Calculated properties

CsNdP4O12 (space group P21/c)
functional: r²SCAN
electron effective mass m*: 0.65 m_e

Cu3OF5 (space group P-1)
functional: r²SCAN
electron effective mass m*: 6.60 m_e

NbSbO4 (space group Cm)
functional: r²SCAN
electron effective mass m*: 1.00 m_e

La2O2(O2) (space group C2/m)
functional: r²SCAN
electron effective mass m*: 1.50 m_e

Tl3OsBr7 (space group P1)
functional: r2SCAN+rVV10
electron effective mass m*: 3.50 m_e

In2WO4 (space group P-3m1)
functional: r2SCAN+U
electron effective mass m*: 1.70 m_e

C8H16CuIN4S2 (space group C2/c)
functional: r2SCAN+rVV10
electron effective mass m*: 2.90 m_e

SrGa2Te4 (space group Cccm)
functional: r2SCAN+rVV10
electron effective mass m*: 0.24 m_e

MgBe2S3 (space group Cc)
functional: r²SCAN
electron effective mass m*: 0.41 m_e

InGaVF6 (space group P312)
functional: r2SCAN+U
electron effective mass m*: 0.85 m_e

Sr2CdPuO6 (space group P2_1/c)
functional: r²SCAN
electron effective mass m*: 13.00 m_e

Cs3HS2O8 (space group C2/m)
functional: r²SCAN
electron effective mass m*: 0.49 m_e